CoRh4Si2 (R-3m), ↑↑↓ spin order by HSE12s (remark: doubtful) => energy relative to the parallel start -37.95 meV per Co atom
PtCoIr2 (P4mm), +−+− spin arrangement by WC (remark: doubtful) => energy relative to the parallel start 112.5 meV per Co atom
Co4Si (I4/m), spins up-up-down by LDA (VWN) (remark: doubtful) => energy relative to the parallel start 5.818 meV per Co atom
CoCa3O (Pm-3m), ↑↑↓ spin order by HISS (remark: doubtful) => energy relative to the parallel start 24.42 meV per Co atom
Cu3Co (Pm-3m), noncollinear tetrahedral spin configuration by HSE06 hybrid DFT (remark: doubtful) => energy relative to the parallel start -9.423 meV per Co atom
Pd2Co (Immm), +−+− spin arrangement by BEEF-vdW (remark: doubtful) => energy relative to the parallel start 104.8 meV per Co atom
CuCoRhIr (P3m1), noncollinear tetrahedral spin configuration by DFT-LDA (remark: doubtful) => energy relative to the parallel start 185.0 meV per Co atom
cobalt monoxide (F-43m), noncollinear tetrahedral spin configuration by HSE06 hybrid DFT (remark: doubtful: the result may owe much to the strain of another method's geometry) => energy relative to the parallel start -160.0 meV per Co atom